DFT results

According to r2SCAN, the (001) surface of Sn5Zn2Hg3Cu10S20 in C2, no. 5 (a half layer of Hg termination above S, Cu, S, Sn, S, Cu, S, Hg, S, Cu, S, Sn and S) has a surface energy of 0.5 J/m2. At the r2SCAN level, the (001) surface of AgCu7 in Pmmm, no. 47 (a half layer of Ag termination above Cu) shows a surface energy of 1.4 J/m2. At the r²SCAN+U+rVV10 level, the (101) surface of Mn2Rb3Cl7 in I4/mmm, no. 139 (a half layer of Rb termination above Cl, Rb and Cl) shows a surface energy of 0.3 J/m2. At the r2SCAN level, the (100) surface of AgAsSe in P2_1, no. 4 (Ag termination above As) shows a surface energy of 0.2 J/m2. According to r2SCAN, the (001) surface of Au2PdY in Pmmn, no. 59 (2 Au termination above Pd) has a surface energy of 1.0 J/m2. According to r2SCAN, the (103) surface of Cr2CaP2 in I4/mmm, no. 139 (Cr termination above P) has a surface energy of 0.9 J/m2. At the r2SCAN level, the (011) surface of ZrCu2F8 in I222, no. 23 (F termination above CuF) shows a surface energy of 0.5 J/m2. According to r2SCAN, the (100) surface of ZnN6 in C2, no. 5 (N termination above N, N and Zn) has a surface energy of 0.4 J/m2.